When interstitial F in hexagonal La2O3 in P-3m1 is calculated with HSE (remark: a lower state may be missing; a charge may not be stable; the guest may have taken a host atom's site; this method missed its lab check), the upper limit of the stable charge-state range is 3 e. When the point defect N_S in 2H-WS₂ in P6₃/mmc is calculated with r2SCAN+rVV10 with HSE06 band edges (remark: this method missed its lab check), the upper limit of the stable charge-state range is 0.00 e and the lower limit of the stable charge states is -1 e. When the point defect Cᵢ in cristobalite-like GeSe₂ in I-42d is calculated with DD-RSH-CAM (remark: a lower state may be missing; a further charge may be stable; this method missed its lab check), the upper limit of the stable charge-state range is 2 e and the lower limit of the stable charge states is -2 e. When interstitial Au in zinc-blende GaAs in F-43m is calculated with r2SCAN with HSE06 band edges (remark: a lower state may be missing), the upper limit of the stable charge-state range is 1 e and the lower limit of the stable charge states is -1 e. We ran HSE on interstitial O in wurtzite AlN in P63mc (remark: a lower state may be missing; this method missed its lab check) and found that its upper limit of the stable charge-state range is 1 e and its lower limit of the stable charge states is -2 e. We ran HSE on interstitial Zn in HfZrO4 in Cmmm (remark: a lower state may be missing; a further charge may be stable; this method missed its lab check) and found that its upper limit of the stable charge-state range is 2 e and its lower limit of the stable charge states is 0.00 e. We ran DD-RSH-CAM on C on Ba's site in rhombohedral BaTiO3 in R3m (remark: a further charge may be stable) and found that its upper limit of the stable charge-state range is 2 e and its lower limit of the stable charge states is 0.00 e. We ran DD-RSH-CAM on the point defect Cuᵢ in zinc blende GaP (remark: a lower state may be missing; this method missed its lab check) and found that its upper limit of the stable charge-state range is 1 e and its lower limit of the stable charge states is 0.00 e. We ran HSE on the point defect Fe_Ge in ordered Ge₀.₂₅Si₀.₇₅ in P-4m2 (alloy with an ordered atomic arrangement) (remark: a further charge may be stable; this method missed its lab check) and found that its upper limit of the stable charge-state range is 0.00 e and its lower limit of the stable charge states is -1 e. When the point defect Mgᵢ in rutile TiO₂ is calculated with r2SCAN with HSE06 band edges (remark: a lower state may be missing; a further charge may be stable), the upper limit of the stable charge-state range is 2 e and the lower limit of the stable charge states is 0.00 e. We ran DD-RSH-CAM on the point defect Ge_Ga in CuAu-I Ga₀.₅Al₀.₅As (alloy with an ordered atomic arrangement) (remark: a lower state may be missing; a further charge may be stable; this method missed its lab check) and found that its upper limit of the stable charge-state range is 1 e and its lower limit of the stable charge states is -1 e. When the point defect Sb_Si in 4H-SiC in P6₃mc (site 2b, first coordination shell 4 × C, average site–C distance 1.89 Å) is calculated with DD-RSH-CAM (remark: a further charge may be stable; this method missed its lab check), the upper limit of the stable charge-state range is 1 e and the lower limit of the stable charge states is 0.00 e. When C on Sb's site in orthorhombic Sb2Se3 in Pnma (on the 4c site with 5 Se neighbours at a mean 2.84 Å) is calculated with r2SCAN+rVV10 with HSE06 band edges (remark: this method missed its lab check), the upper limit of the stable charge-state range is 1 e and the lower limit of the stable charge states is -1 e. When the point defect As_Zn in sphalerite ZnTe is calculated with HSE (remark: a further charge may be stable), the upper limit of the stable charge-state range is 1 e. We ran DD-RSH-CAM on the point defect W_Cd in cubic CdS in F-43m (remark: a charge may not be stable; a further charge may be stable) and found that its upper limit of the stable charge-state range is 4 e. When the point defect B_O in α-quartz GeO₂ in P3₁21 is calculated with HSE (remark: a further charge may be stable), the upper limit of the stable charge-state range is 3 e and the lower limit of the stable charge states is -1 e.